When WOI2 (space group P-1) is calculated with r2SCAN+rVV10, the crystallographic density D_x is 5.81 g/cm3, the decomposition energy ΔE_d (compound minus competing phases) is 53 meV/atom, the atomisation energy per atom is 4.41 eV/atom and the N(E_F) is 0.11 per eV per atom.

When orthorhombic Mn4Si3 (space group I222) is calculated with r2SCAN meta-GGA, the crystallographic density D_x is 5.61 g/cm3, the decomposition energy ΔE_d (compound minus competing phases) is 81 meV/atom, the atomisation energy per atom is 4.12 eV/atom and the N(E_F) is 0.48 per eV per atom.

We ran r2SCAN+rVV10 on monoclinic BiSc2AlTe5 (space group Pm) and found that its crystallographic density D_x is 5.65 g/cm3, its decomposition energy ΔE_d (compound minus competing phases) is 35 meV/atom, its atomisation energy per atom is 3.97 eV/atom and its N(E_F) is 0.11 per eV per atom.

We ran r2SCAN+rVV10 on monoclinic HfRu2Te6 (space group P2_1/c) and found that its crystallographic density D_x is 8.35 g/cm3, its decomposition energy ΔE_d (compound minus competing phases) is 76 meV/atom, its atomisation energy per atom is 4.43 eV/atom and its N(E_F) is 0.03 per eV per atom.

When monoclinic Sr3O2 (space group P2_1/c) is calculated with r2SCAN meta-GGA, the crystallographic density D_x is 3.83 g/cm3, the decomposition energy ΔE_d (compound minus competing phases) is 47 meV/atom, the atomisation energy per atom is 4.55 eV/atom and the N(E_F) is 0.16 per eV per atom.

We ran r2SCAN meta-GGA on Zr2Ge3 (space group I-4m2) and found that its crystallographic density D_x is 7.19 g/cm3, its decomposition energy ΔE_d (compound minus competing phases) is 10 meV/atom, its atomisation energy per atom is 5.32 eV/atom and its N(E_F) is 0.25 per eV per atom.

When monoclinic Ba3Sc2P4 (space group C2/c) is calculated with r2SCAN meta-GGA, the crystallographic density D_x is 3.95 g/cm3, the decomposition energy ΔE_d (compound minus competing phases) is 44 meV/atom and the atomisation energy per atom is 4.49 eV/atom.

We ran r2SCAN+rVV10 on orthorhombic Bi2CuAlS5 (space group Pnma) and found that its crystallographic density D_x is 5.49 g/cm3, its decomposition energy ΔE_d (compound minus competing phases) is 56 meV/atom and its atomisation energy per atom is 3.78 eV/atom.

We ran r2SCAN meta-GGA on trigonal Sr3Y2Sb4 (space group P-3m1) and found that its crystallographic density D_x is 4.47 g/cm3, its decomposition energy ΔE_d (compound minus competing phases) is 209 meV/atom, its atomisation energy per atom is 3.76 eV/atom and its N(E_F) is 0.43 per eV per atom.

We ran r2SCAN meta-GGA on TiW2Ni (space group Pmm2) and found that its crystallographic density D_x is 13.32 g/cm3, its decomposition energy ΔE_d (compound minus competing phases) is 82 meV/atom, its atomisation energy per atom is 6.46 eV/atom and its N(E_F) is 0.65 per eV per atom.

We ran r2SCAN+U on monoclinic SrCoO2F (space group P2_1/m) and found that its crystallographic density D_x is 4.54 g/cm3 and its decomposition energy ΔE_d (compound minus competing phases) is 72 meV/atom.

When monoclinic CuFeHf2O6 (space group P2_1/c) is calculated with r2SCAN+U, the crystallographic density D_x is 7.77 g/cm3 and the decomposition energy ΔE_d (compound minus competing phases) is 49 meV/atom.

When hexagonal TaFe3Ru4 (space group P-6m2) is calculated with r2SCAN meta-GGA, the crystallographic density D_x is 11.49 g/cm3, the decomposition energy ΔE_d (compound minus competing phases) is 214 meV/atom, the atomisation energy per atom is 5.83 eV/atom and the N(E_F) is 0.74 per eV per atom.

We ran r2SCAN+rVV10 on TlInSiF6 (space group P3m1) and found that its crystallographic density D_x is 5.72 g/cm3, its decomposition energy ΔE_d (compound minus competing phases) is 7 meV/atom and its atomisation energy per atom is 4.48 eV/atom.

When WRu (space group Pmma) is calculated with r2SCAN meta-GGA, the crystallographic density D_x is 16.07 g/cm3, the atomisation energy per atom is 7.03 eV/atom and the N(E_F) is 0.967 per eV per atom.

When tetragonal Cd2BeO3 (space group P-42_1m) is calculated with r2SCAN meta-GGA, the crystallographic density D_x is 6.85 g/cm3, the decomposition energy ΔE_d (compound minus competing phases) is 82 meV/atom and the atomisation energy per atom is 4.16 eV/atom.

We ran optB86b-vdW on alpha-GeSe and found that its crystallographic density D_x is 5.32 g/cm3 and its decomposition energy ΔE_d (compound minus competing phases) is 16 meV/atom. Measurements on it find a density of 5.6 g/cm³ (orthorhombic, 298 K).

When monoclinic InSbO4 (space group P2/c) (no spin) is calculated with r2SCAN meta-GGA, the crystallographic density D_x is 6.89 g/cm3 and the atomisation energy per atom is 4.43 eV/atom. Experimentally, InSbO4 (monoclinic) has a density of 6.89 g/cm³.

When orthorhombic ZnTaN2 (space group Immm) is calculated with r2SCAN meta-GGA, the crystallographic density D_x is 6.97 g/cm3, the decomposition energy ΔE_d (compound minus competing phases) is 200 meV/atom and the atomisation energy per atom is 5.45 eV/atom.

We ran r2SCAN+rVV10 on monoclinic La2FeRhTe6 (space group C2/m) and found that its crystallographic density D_x is 6.92 g/cm3, its decomposition energy ΔE_d (compound minus competing phases) is 106 meV/atom, its atomisation energy per atom is 4.45 eV/atom and its N(E_F) is 0.09 per eV per atom.

When rhombohedral Sb2Te2S (space group R-3m) is calculated with vdW-DF3-opt2, the crystallographic density D_x is 5.92 g/cm3, the decomposition energy ΔE_d (compound minus competing phases) is -4 meV/atom and the N(E_F) is 0.00 per eV per atom.

We ran r2SCAN meta-GGA on triclinic K3MnGa2O6(OH)4 (space group P1) and found that its crystallographic density D_x is 2.72 g/cm3, its decomposition energy ΔE_d (compound minus competing phases) is 45 meV/atom and its atomisation energy per atom is 4.05 eV/atom.

We ran r2SCAN+rVV10 on orthorhombic BaSe (space group Cmcm) and found that its crystallographic density D_x is 5.38 g/cm3, its decomposition energy ΔE_d (compound minus competing phases) is 115 meV/atom and its atomisation energy per atom is 4.74 eV/atom. As measured, BaSe (B1, Fm-3m) has a density of 5.02 g/cm³. As measured, BaSe (Fm-3m) has a cohesive energy of 186 kcal/mol (six-coordinate structure).

We ran r2SCAN meta-GGA on Co2Si (space group Pnma) and found that its crystallographic density D_x is 7.74 g/cm3, its atomisation energy per atom is 5.02 eV/atom and its N(E_F) is 0.472 per eV per atom. As measured, it has a density of 7.28 g/cm³ (C37).